{"formula": "fluorite HfO2", "xc": "LAK", "remark": "doubtful: it includes the strain energy of another functional's geometry", "energy relative to the P21/c phase [meV atom⁻¹]": 98.85}